| Crystal | Symmetry | System | Theory | Electron affinity (EA) [eV] |
|---|---|---|---|---|
| Tl2HgSe2 | Pbam | (010) surface, 5.7 Å film | HISS | 3.6 |
| CsRbPdSe2 | Imm2 | (010) surface, 15.2 Å film | DFT-r2SCAN | 3.4 |